Simulation summary

Task: estimate the rev-vdW-DF2+SOC result for CuPt2Ag [Pmmm, orthorhombic].
Answer: electronic density of states near the Fermi level (within about 0.2 eV) 0.846 states/eV per atom